DFT results

When a substitutional germanium impurity at the gallium site (Ge_{Ga}) in intermetallic MgIr₄Zn₂Ga [P4/mmm, #123] (1 in 4) is calculated with DFT-r2SCAN, the ΔE_sub is -0.02 eV.

When a neutral Al vacancy (site 4 of 4) in GaAl2PSb2 [P1] (24-atom cell, from the pure elements) is calculated with DFT-PBEsol (remark: doubtful), the E_form is 2.49 eV.